formula & space group & case & functional & average outward displacement of the defect's nearest neighbors [Å] & largest displacement of a host atom [Å] \\
\hline
LaCoGe & P4/nmm & neutral Ge vacancy, 24-atom cell & DFT (PBEsol) & 0.059 & 0.107 \\
rubidium thorium lead sulfide (Rb2ThPbS4) & P2/m & Va_S[0] defect (next to 2 Pb, 3 Rb and 1 Th), 32-atom supercell & DFT (r2SCAN) & -0.037 & 0.342 \\
Al6PAsSb4 & P1 & neutral Sb-on-As antisite, 48-atom cell & DFT (r2SCAN) & 0.148 & 0.159 \\
Zr-Co-Cu compound Zr3Co2Cu3 & P31m & Va_Zr[0] defect, 24-atom supercell & DFT (r2SCAN) & -0.016 & 0.309 \\
calcium indium lead bromide (CaIn2PbBr6) & R3 & Ca_In[0] defect (site 1 of 2), 30-atom supercell & DFT (r2SCAN) & -0.362 & 0.958 \\
Mn-Fe-Ni compound Mn2Fe3Ni3 & P4mm & Va_Ni[0] defect (next to 4 Fe, 4 Mn and 4 Ni), 32-atom supercell & DFT (r2SCAN) & 0.001 & 0.043 \\
TiVSi4 & C2/m & neutral V vacancy, 36-atom cell & DFT (r2SCAN) & -0.085 & 0.150 \\
potassium cadmium telluride (K6CdTe4) & P63mc & Va_Cd[0] defect, 44-atom supercell & DFT (r2SCAN) & -0.039 & 0.121 \\
InAl7P4As4 & Pm & As_Al[0] defect (site 7 of 7), 32-atom supercell & DFT (r2SCAN) & 0.127 & 0.153 \\
CaPt3Cu2 & P6/mmm & neutral Ca-on-Cu antisite, 36-atom cell & DFT (r2SCAN) & 0.140 & 0.251 \\
silver copper thallium chloride (AgCuTl2Cl6) & I4/mmm & Tl_Cl[0] defect (site 1 of 2), 30-atom supercell & DFT (r2SCAN) & 0.288 & 0.387 \\
Hf-Ta-Al compound HfTaAl4 & F-43m & Va_Al[0] defect, 24-atom supercell & DFT (r2SCAN) & -0.173 & 0.208 \\
calcium yttrium nickel arsenide (CaYNi2As2) & P-3m1 & Va_Ca[0] defect, 24-atom supercell & DFT (r2SCAN) & -0.011 & 0.031 \\
Hf2InC MAX phase & P63/mmc & Va_Hf[0] defect, 32-atom supercell & DFT (r2SCAN) & 0.115 & 0.116 \\
In3AlN2P2 & P3m1 & Al_P[0] defect (next to 4 In), 32-atom supercell & DFT (r2SCAN) & 0.091 & 0.195 \\
titanium tantalum antimonide (Ti5TaSb2) & P-4m2 & Va_Ti[0] defect (site 2 of 2), 32-atom supercell & DFT (r2SCAN) & 0.014 & 0.192 \\